Calculated properties

Compound, Space group, System, Method, Remark, Result
orthorhombic CuMg₂Gd (021), "Cmcm, no. 63", -, r²SCAN, -, E_vac − E_F 3.67 eV
cubic AgSi₂₆C₂₇ (110), "F4̄3m, no. 216", -, r²SCAN, -, surface energy 2.94 J/m²
monoclinic Hf₃ScSi₄, "Pm, no. 6", -, r²SCAN, -, degree of elongation of the equilibrium particle shape 1.08; flatness of the equilibrium crystal shape 1.08; surface area fraction of the dominant form on the equilibrium crystal shape 34 %; ⟨γ⟩_Wulff 1.70 J/m²; E_form (5 nm NP) -0.610 eV atom⁻¹; Wulff shape sphericity Ψ 0.92
tetragonal SnZnCuAgSe₄ (102), "I4̄, no. 82", -, r²SCAN, "on the second side of (102), next to Se and Sn", r2SCAN activation energy for H₂ dissociation from the gas phase 0.507 eV; E_TS for H₂ dissociation in r2SCAN 0.51 eV; r2SCAN energy of H₂ fragments coadsorbed on neighboring sites -0.06 eV
cubic Co₁₀FeB₃, "Fm3̄m, no. 225", -, r²SCAN, -, E_form -0.08 eV atom⁻¹
half-Heusler InLiGe, -, -, "RPA on RPBE's orbitals, for r2SCAN+rVV10's lowest face", -, surface formation energy calculated within the random-phase approximation (RPA) 0.81 J/m²
rhombohedral Zr₅C₄, "R3̄m, no. 166", -, r²SCAN, -, E_form -0.91 eV atom⁻¹
orthorhombic Ag₂BaSiTe₄, "I222, no. 23", -, r²SCAN, -, E_form -0.64 eV atom⁻¹
monoclinic Al₂Ag₂Te₃Se, "C2, no. 5", -, HSE, -, valence band complexity factor N_v*K* from HSE06 0.9; minimum effective mass of holes over all directions at the HSE06 level 0.31 m_0; HSE06 hole effective mass along the heaviest direction 0.90 m_0; minimum vertical separation between the two highest valence bands near the VBM (HSE06) 0.12 eV; assured hole Fermi surface complexity factor (HSE06) 0.9; assured HSE06 hole DOS effective mass 0.50 m_0
tetragonal Ga₅Mn₂Hf, "I4/mmm, no. 139", -, r²SCAN, -, bulk modulus 99 GPa
tetragonal GaCu₂BSe₄, "I4̄, no. 82", -, derived from a search for surface states (r2SCAN), may differ on a face or cut of like energy, surface-to-bulk band gap ratio (semilocal DFT) 100 %
orthorhombic Ga₂Sr₂O₅, "Pbca, no. 61", -, r²SCAN, -, shear modulus G 45 GPa; Young's modulus 113 GPa
antiperovskite InTi₃C (100), "Pm3̄m, no. 221", -, the study of adsorption in HSE06+D4 (starting from r2SCAN's structures), -, adsorption energy ΔE_H calculated with HSE06+D4 -1.05 eV
hexagonal GaAuLi, "P6₃/mmc, no. 194", -, r²SCAN, -, net magnetization 0.00 μ_B/atom
Ga₂ZnO₄ spinel, -, -, G0W0 with the Bethe-Salpeter equation (from r2SCAN), -, lowest direct exciton energy (G0W0+BSE) 5.00 eV; computed exciton binding energy E_b accounted for in the optical band gap 0.23 eV
L12 AlNi₃ (110), -, slab: large, r²SCAN, -, H₂O adsorption energy using the regularized-restored SCAN (r²SCAN) functional -0.63 eV; NH₃ adsorption energy using the regularized-restored SCAN (r²SCAN) functional -1.08 eV; adsorption energy of H₂O relative to that of NH₃ at the r²SCAN level 0.45 eV